The (010) surface of WNb [Cmmm] (13.7 Å film) was studied in PBE, where its DOS near E_F (about ±0.2 eV) equals 0.807 states/eV per atom. Within LDA, TiCoSi(001) [Pnma] (13.8 Å slab) is found to have a DOS near E_F (about ±0.2 eV) of 1.089 states/eV per atom. The (100) surface of Ta2NbC3 [C2/m] (6.7 Å film) was studied in PW91, where its DOS near E_F (about ±0.2 eV) equals 0.304 states/eV per atom. Within PBE, TiRh [R-3m] is found to have a DOS near E_F (about ±0.2 eV) of 0.954 states/eV per atom and an average Fermi velocity of 4.363 10⁵ m/s. Pt2AuAg(010) [C2/m] (8.4 Å slab) was studied in WC, where its DOS near E_F (about ±0.2 eV) equals 0.788 states/eV per atom. Within r2SCAN, Ta4NbC5 [C2/m] is found to have a DOS near E_F (about ±0.2 eV) of 0.316 states/eV per atom. Within PBE, the (10-10) surface of NiAs-type CrSb [P63/mmc] (10.4 Å film) is found to have a DOS near E_F (about ±0.2 eV) of 0.455 states/eV per atom and a maximum site-projected spin moment of 3.060 μ_B. ordered Hf0.5Zr0.5Al3(100) [I4mm] (8.0 Å slab) was studied in PBEsol, where its DOS near E_F (about ±0.2 eV) equals 0.503 states/eV per atom. YRu2Si2 [I4/mmm] was studied in r2SCAN+rVV10, where its DOS near E_F (about ±0.2 eV) equals 0.460 states/eV per atom. Within PBEsol, titanium monosilicide(100) [Cmmm] (3.6 Å slab) (remark: doubtful) is found to have a DOS near E_F (about ±0.2 eV) of 0.859 states/eV per atom. Within PBEsol, Sc2Al(10-10) [P6_3/mmc] (4.2 Å slab) is found to have a DOS near E_F (about ±0.2 eV) of 1.419 states/eV per atom. Within r2SCAN, hcp Pb [P63/mmc] is found to have a DOS near E_F (about ±0.2 eV) of 0.551 states/eV per atom and an average Fermi velocity of 10.95 10⁵ m/s. Within PBE, a (110)-oriented film of titanium nitride (thickness ~8 Å, Hf replacing the outermost Ti atoms) is found to have a DOS near E_F (about ±0.2 eV) of 0.541 states/eV per atom. tin(111) [Fm-3m] (13.9 Å slab) was studied in PBEsol, where its DOS near E_F (about ±0.2 eV) equals 0.516 states/eV per atom. Within PBE, Ti2CN(11-20) [R-3m] (4.5 Å slab) is found to have a DOS near E_F (about ±0.2 eV) of 0.414 states/eV per atom. Within PBEsol, tantalum nitride(10-10) [P6_3/mmc] (10.0 Å slab) is found to have a DOS near E_F (about ±0.2 eV) of 0.388 states/eV per atom.